Calculated properties

Q: What does DFT (r2SCAN) give for Co₃Ru in #187?
A: The nearest neighbours (Co–Co) is 2.46 Å and the nearest neighbours (Co–Ru) is 2.55 Å.

Task: estimate the DFT (r2SCAN) result for Li3Y2MnS6 in P-1.
Answer: energy of formation -1.76 eV per atom

Q: What does DFT (r2SCAN) give for BaRh₁₂Si₆ in #166 (remark: metallic, and in good metals electrons carry most of the heat)?
A: The bulk over shear modulus is 2.50, the longitudinal sound speed is 5.36 km/s, the transverse sound speed is 2.74 km/s, the mean sound speed is 3.07 km/s, the Debye temperature is 367 K and the minimum lattice thermal conductivity is 0.97 W/(m K).

Q: What does r2SCAN+rVV10 give for BaGa₂UCl₈ in #47?
A: The net moment is 0.17 μB per atom.